LDA run on triclinic Pd2SnPtTe4 (P-1), (2+2) SL finished: density of states within about 0.4 eV of the Fermi level = 0.485 states/eV per atom
PET-OMat-S (machine-learned potential) run on monoclinic Ni2AgCuSn4 (P2/m) finished: volume = 19.3 Å³ per atom
PBE+D3(BJ) run on trigonal ZrSnSe2S2 (P3m1), (4+4) SL (remark: doubtful: the gap is so narrow that the bands may be inverted) finished: electron effective mass = 0.47 electron masses
PBE+D3(BJ) run on NbOS, sheet, two layers, turned 180°, O over a hollow (remark: doubtful) finished: work function = 5.99 eV
PET-OMat-S+D3(BJ) (machine-learned potential) run on trigonal MgSn2I6 (P-31m) finished: formation energy = -0.94 eV per atom
PBE run on FeSb2 (Pnnm) finished: magnetic moment = 0.31 μB per atom
PBEsol run on rhombohedral CsLuSe2 (R-3m) finished: hole mass (harmonic mean over directions) = 0.374 m_e
PW91 run on Fe2Pt4CuNi (Pmma), 2 + 2 superlattice finished: magnetic moment = 1.11 μB per atom
HSE06 run on tetragonal Pb2Sn2Se2TeS (P4/mmm), (1+1) SL (remark: doubtful: the k-points may have missed a band edge, or a crossing of bands) finished: calculated band gap = 0.29 eV
PET-OMAD-S (machine-learned potential) run on tetragonal HgAs2 (I4_122) finished: bulk modulus = 39 GPa
HSE06 run on BiSbTe3, sheet, two layers, parallel, Te over Te (remark: doubtful) finished: electron affinity = 4.13 eV
PBE+D3(BJ) run on tungsten diselenide, atomically thin sheet finished: lattice constant a = 3.283 Å, mean distance to the nearest neighbour = 2.537 Å, height between the outermost atoms = 3.372 Å
PBE run on monoclinic hafnium silicate (P2_1/c) finished: electron effective mass = 1.42 electron masses
optB86b-vdW run on orthorhombic PtPdSi2 (Pmc2_1) finished: density of states within about 0.4 eV of the Fermi level = 0.262 states/eV per atom
PBE+D3(BJ) run on bismuth telluride, atomically thin sheet, two monolayers in the same orientation, tellurium above tellurium finished: ionization energy = 5.10 eV
r²SCAN+D3(BJ) run on tetragonal tungsten digermanide (I4/mmm) finished: volume = 14.8 Å³ per atom